- monoclinic gold silver germanide Au₆Ag₅Ge (C2/m): MACE-MPA-0 (machine-learned potential) Voigt–Reuss–Hill shear modulus 17.95 GPa, Hill-averaged Young's modulus 50.80 GPa, Hill-averaged Poisson ratio 0.415, isotropic aggregate V_P 3.000 km s⁻¹, speed of sound (shear waves, polycrystal) 1.142 km s⁻¹, Debye temperature derived from elastic moduli 147.1 K
- trigonal barium lanthanum palladium arsenide BaLaPd₂As₂ (P3̄m1), neutral interstitial oxygen atom (Oᵢ), 24-atom supercell, referenced to the pure elements: HSE06 (remark: doubtful: it includes the strain energy of another functional's geometry) defect formation enthalpy ΔH_f -2.19 eV
- Pd5Sn (C2/m): MS1 mean density of states in a window of roughly ±0.2 eV centred on E_F 0.763 states/eV per atom
- intermetallic Au₅Ag₆Ga, slab model of the (001) surface, ~12 Å slab cut parallel to {110} of the tetragonal parent structure, with Cd occupying the outermost Ag sites: BEEF-vdW (remark: doubtful) WF 4.47 eV
- tetragonal intermetallic Zr₂NbAg (P4/mmm): HLE17 mean density of states in a window of roughly ±0.2 eV centred on E_F 1.029 states/eV per atom, mean Fermi velocity ⟨v_F⟩ 2.946 10⁵ m/s
- cubic potassium lithium gallium fluoride K₂LiGaF₆ (Fm3̄m), zinc on the gallium site (Zn_Ga), 1 of 4 replaced: RS-DDH total magnetic moment per cell 1 μB, largest on-site spin moment 0.234 μB
- monoclinic intermetallic Fe₃PdNi₆ (P2₁/m), (001) surface, 8.2-Å-thick slab: r2SCAN specific surface energy 2.07 J/m²
- trigonal tantalum rhenium silicide TaReSi (P31m), neutral silicon-site vacancy (V_Si) (9-fold site), 27-atom supercell, referenced to the pure elements: r2SCAN defect formation enthalpy ΔH_f 1.47 eV